{"formula": "polar o-HfO2 co-doped on the cation sublattice with Sr (3.12%) and Ta (6.25%)", "case": "zero external stress, one Hf29Ta2SrO64 SQS supercell, one domain, index 1 for the long axis and 3 for the polar axis, pointing along P relative to fluorite", "xc": "DFT-r2SCAN", "remark": "not checked against measurements", "piezoelectric constant e33 [C/m²]": -1.29, "piezoelectric constant e31 [C/m²]": -2.02, "piezoelectric constant e32 [C/m²]": -1.48, "piezoelectric constant e15 [C/m²]": -0.28, "piezoelectric constant e24 [C/m²]": 0.68}